According to MACE-MPA-0 (machine-learned potential), Al4PtRu2 (R-3m) (remark: without LO-TO splitting) has a top optical phonon of 342 cm-1.
According to r²SCAN, GaLi2MnSe4 (P2/m) (on the lattice of Li2ScMnSe4) has a net moment of 0.50 μB/atom.